Calculated properties

Task: estimate the ωB97X-D3(BJ) result for gaseous SiF2ClBr⁺ (doublet, cation of: bromochlorodifluorosilane).
Answer: F-Si-F bond angle 114 deg